Computed values

crystal & space group & method & result \\
\hline
In2TeCl6 & Fm-3m & r²SCAN+rVV10 & E_f -0.90 eV atom⁻¹ \\
Li4Rh2ZnPb & I-42d & GGA-PBE & E_f -0.30 eV atom⁻¹ \\
La2AsP2 & P4/nmm & rev-vdW-DF2 & E_f -1.18 eV atom⁻¹ \\
gamma-lithium iron dioxide & I41/amd & HSE & total magnetic moment per atom 0.00 μB/atom \\
BaXeF8 & P1 & r²SCAN & mass density 4.55 g/cc; cohesive energy 2.66 eV atom⁻¹ \\
ScMn4Al8 & I4/mmm & r²SCAN & total magnetic moment per atom 0.91 μB/atom \\
Cs3NbTe4 & P-421c & r²SCAN & mass density 4.19 g/cc; energy above the lowest-energy combination of other phases -69 meV per atom \\
(C3H3N3)2(I2) & P-1 & r²SCAN+D4 & E_f 0.19 eV atom⁻¹ \\